{"formula": "a layer of atomic N on the Rh(100) surface", "case": "10.4 N atoms/nm²", "xc": "rev-vdW-DF2", "remark": "this method missed its lab check on pure metals; metastable, as a structure with two adatoms bonded lies lower", "mean adsorption energy per N atom (N taken from gaseous NH3 minus 3/2 H2, negative if exothermic) [eV]": 0.83}